CaPdZn2Ge [Imm2, no. 44], (100)-oriented surface, slab thickness = 8.3 Å
functional: r2SCAN meta-GGA
work function: 3.46 eV

Hf3Ti2C2N3 [Imm2, no. 44], (010)-oriented surface, slab thickness = 4.5 Å
functional: DFT-LDA
work function: 2.78 eV

CoNiCu [P4mm, no. 99], (110)-oriented surface, slab thickness = 6.9 Å
functional: DFT (PBEsol)
work function: 4.85 eV

delta-Pd2Al3 [P-3m1, no. 164], (11-20)-oriented surface, slab thickness = 8.4 Å
functional: optB88-vdW
work function: 4.69 eV

CuFeSb [R3m, no. 160], (11-20)-oriented surface, slab thickness = 4.1 Å
functional: SOGGA
work function: 4.44 eV

SrMg2PtSi [I4mm, no. 107], (100)-oriented surface, slab thickness = 8.8 Å
functional: r2SCAN+D3(BJ)
work function: 3.40 eV

MgY3Ir2 [P4/mmm], (101) surface, 9.9 Å film
functional: r2SCAN meta-GGA
work function: 3.51 eV

ZrTiNb2N4 [P3m1], (11-20) surface, 6.0 Å film
functional: MS-B86bl
work function: 3.53 eV

PtPd2Cu [Cmcm, no. 63], (001)-oriented surface, slab thickness = 3.8 Å
functional: r2SCAN+D3(BJ)
work function: 5.22 eV

Ru2NiAl3 [P4/mmm], (110) surface, 8.4 Å film
functional: HSE06 hybrid DFT
work function: 4.84 eV

Ti3CuAl2 [P2/m], (001) surface, 6.8 Å film
functional: vdW-DF3-opt2
work function: 4.42 eV

Ga4BP4Sb [R3m, no. 160], (11-20)-oriented surface, slab thickness = 5.7 Å
functional: r2SCAN meta-GGA
work function: 4.74 eV

SrGaSb [Pnma], (110) surface, 8.3 Å film
functional: vdW-DF2
work function: 3.75 eV

Pd2Ni6N, slab cut parallel to the (111) plane, around 8 Å in thickness, indices relative to the ordered structure's axes, outermost Ni exchanged for Co
functional: r2SCAN meta-GGA
work function: 4.93 eV

Hf3CoGe2 [Pnma, no. 62], (100)-oriented surface, slab thickness = 5.3 Å
functional: DFT (PBEsol)
work function: 4.21 eV

MgPtIn, slab cut parallel to the (100) plane, thickness ~14 Å, Sn replacing the outermost In atoms
functional: DFT (PBEsol)
work function: 4.09 eV

Mg2Er [P63/mmc], (10-10) surface, 5.3 Å film
functional: DFT (PBEsol)
work function: 3.15 eV

Hf2Pt2S3Se5, substitutional Br on the S site (site 1 of 3) in a sheet, substitution level 1/9
functional: DFT (PBEsol)
work function: 5.08 eV

U3Si [I4/mcm, no. 140], (101)-oriented surface, slab thickness = 9.7 Å
functional: r2SCAN+SOC
work function: 3.57 eV

RuPt [P-6m2, no. 187], (11-20)-oriented surface, slab thickness = 8.2 Å
functional: rMS-RPBEl
work function: 4.82 eV

V4SbSe8 [F-43m, no. 216], (001)-oriented surface, slab thickness = 10.2 Å
functional: r2SCAN meta-GGA
work function: 5.18 eV

Ir2In5 [C2/c], (001) surface, 3.8 Å film
functional: BEEF-vdW
work function: 4.17 eV

La8Ag2Al [C2/m, no. 12], (110)-oriented surface, slab thickness = 9.8 Å
functional: optB86b-vdW
work function: 2.94 eV

Ru2PtGa3, slab cut parallel to the (010) plane, approx. thickness: 13 Å, orientation: {110} (parent cubic basis), substitution: Cu for outermost Ru
functional: DFT-LDA
work function: 5.04 eV

V2Pt3 [I4/mmm, no. 139], (110)-oriented surface, slab thickness = 5.7 Å
functional: DFT (PBEsol)
work function: 5.03 eV

Rh3Cu [R-3m, no. 166], (11-20)-oriented surface, slab thickness = 8.0 Å
functional: DFT-LDA
work function: 4.81 eV

RuCoNi [C2/m, no. 12], (100)-oriented surface, slab thickness = 20.9 Å
functional: SOGGA
remark: doubtful
work function: 4.53 eV

Sn2HgS3 [I4/mmm, no. 139], (100)-oriented surface, slab thickness = 5.9 Å
functional: r2SCAN+SOC
work function: 4.65 eV

Fe4Zn3, slab cut parallel to the (001) plane, approx. thickness: 10 Å, orientation: {100} (parent cubic basis), substitution: Ag for outermost Zn
functional: HSE06 hybrid DFT
work function: 4.16 eV

Ag2CuAl2 [R3m, no. 160], (11-20)-oriented surface, slab thickness = 7.1 Å
functional: HISS
work function: 4.23 eV

InGa2N2As [Imm2], (100) surface, 5.2 Å film
functional: MS-B86bl
work function: 4.32 eV

Sc4InGeC2 [P-6m2, no. 187], (11-20)-oriented surface, slab thickness = 4.9 Å
functional: HSE06 hybrid DFT
work function: 3.11 eV